First-principles data

Within r2SCAN+rVV10, a surface Ru atom (bonded to H, 6 Al and 4 Ru, and to 2 B of the adsorbate; 0.2 Å above the adsorbate-free surface's top heavy atom) beside reacted B2H6 (split into B2H4 (on Ru) and 2 × H (on Ru)) on clean RuAl(110) slab (areal coverage of 1.00 per square nanometer) (remark: other products may be lower) is found to have an interatomic distance between bonded Ru and H atoms of 1.76 Å, a min. Ru-Al bond distance of 2.60 Å, a maximum bond distance r_max(Ru–Al) of 2.76 Å, a shortest Ru–Ru bond of 2.93 Å, a length of the longest ruthenium–ruthenium bond of 3.11 Å and a min. Ru-B bond length (B in adsorbate) of 2.05 Å.
Within r2SCAN, an O atom (neighbours Ga at 1.87 Å (which has 4 O), Ga at 1.88 Å (4 O), In at 2.15 Å (5 O); 1.97 Å from the defect) at an O vacancy (charge 0; the missing O was bonded to 3 In and 1 Ga; nearest metals In at 1.7 Å, In at 2.0 Å, Ga at 2.2 Å, In at 2.7 Å and Ga at 3.3 Å) in amorphous In-Ga oxide (In:Ga = 2:1) (remark: such values missed their lab check; a learned potential made the glass; includes a lasting rearrangement of the glass) is found to have a C_Q(¹⁷O) of 5.31 MHz and an electric field gradient asymmetry parameter of 0.27.
A Ga atom (bonded to 4 O; 3.66 Å from the defect) at an O vacancy holding one H (charge +1; as H on metal; the missing O was bonded to 1 In, 1 Ga and 2 Zn; nearest metals Zn at 1.7 Å, Zn at 1.9 Å, Ga at 2.2 Å, In at 2.5 Å and Zn at 3.1 Å) in amorphous InGaZnO4 of low density (4.75 g/cm³) was studied in LAK on r2SCAN geometries (remark: such values missed their lab check; a learned potential made the glass; the sign means little, as η is near 1), where its gallium-71 quadrupolar coupling C_Q equals -28.0 MHz.
CH4 adsorbed on amorphous Si3N4 with 4.3 NH2 and 4.3 NH per nm² (molecularly adsorbed at 0.86 per nm²) was studied in r2SCAN+rVV10 (remark: one small patch, and a learned potential made the glass; the surface is metastable, as it has a lower form), where its Bader charge on the adsorbate (net, positive for electron loss) equals -0.01 e and its VL shift upon adsorption equals 0.03 eV.